Computed values

TeSe2 (C2), +1.6% uniaxial deformation along [010]
functional: SevenNet-l3i5+D3(BJ) (machine-learned potential)
remark: doubtful: it relaxed to a cell whose proportions differ from the given one's by over 8%
strain energy per atom: 4.712 meV/atom
longitudinal stress in uniaxial tension (+) or compression (−): 0.188 GPa

La2TlTe (Cmcm)
functional: HSE06
calculated electronic band gap: 0.0 eV

PbBeZn2S4 (P3m1)
functional: PBEsol
hole effective mass mh* harmonically averaged over directions: 0.799 m_0

Rb2CaZnF6 (Fm-3m), on the lattice of Rb2CaCdF6
functional: rev-vdW-DF2
calculated minimum vertical band gap: 5.385 eV

Nb3Cu2 (I4/mmm)
functional: SevenNet-l3i5 (machine-learned potential)
elastic tensor component C44: 45.56 GPa
Poisson's ratio (Hill): 0.391
longitudinal wave speed cL in a polycrystal: 5.185 km/s
transverse sound velocity vt of the polycrystalline aggregate: 2.191 km/s
Debye temperature (elastic): 292.9 K

V2GaC MAX phase, +1.2% uniaxial deformation along [11-20]
functional: PET-OMat-S (machine-learned potential)
average volume per atom: 12 Å³ per atom

KSr2InBr6 (R3)
functional: r2SCAN+SOC
electron effective mass: 0.93 m_0

RuRh2Pt (I-4m2)
functional: RPA@r2SCAN
heat of formation: 0.0 eV per atom